DFT results

At the G₀W₀@r2SCAN (with r2SCAN's spin-orbit coupling added) level, BeGeAs2 in Pca21 shows a calculated direct QP gap (G₀W₀+SOC) of 1.39 eV and a calculated E$_g$,dir − E$_g$ (G0W0+SOC) of 0.02 eV.
According to G₀W₀@r2SCAN (with r2SCAN's spin-orbit coupling added), N2 O1 Zr2 in C2/m has a calculated direct QP gap (G₀W₀+SOC) of 3.18 eV and a calculated E$_g$,dir − E$_g$ (G0W0+SOC) of 0.28 eV.